Calculated properties

Crystal & System & Method & Remark & Energy of the uncleaved crystal above the bulk monoclinic phase (space group P21/c) [meV per cation] \\
\hline
unsupported (001) nanosheet comprising 2 cationic layers of orthorhombic Pca21-ZrO2 & polar axis c, with 1 × (OH⁻ added on the positive face and H⁺ added on the negative face) per 27 Å² cell & r2SCAN on r2SCAN+rVV10 geometries & not checked against measurements & 50.0 \\
freestanding (100)-oriented nonpolar Pbcn HfO2 thin film with a thickness of 2 cation layers & indexed on a 4.9 × 5.7 × 5.2 Å cell, bare & r2SCAN+rVV10 & not checked against measurements & 120.4 \\
T-phase (P42/nmc) Hf0.5Zr0.5O2 (100) film with 3 layers of metal ions and vacuum on both sides & indexed on a 3.6 × 3.6 × 5.2 Å cell, Hf and Zr in alternate planes, bare & r2SCAN on r2SCAN+rVV10 geometries & not checked against measurements & 113.7 \\